Simulation summary

RbLiO (001) [I4<sub>1</sub>/acd] was studied in HSE06, as a correction to r2SCAN, where its electron affinity (EA) from the HSE06 hybrid functional equals -1.55 eV and its HSE06 E<sub>vac</sub> − E<sub>VBM</sub> at the most stable surface equals 2.19 eV.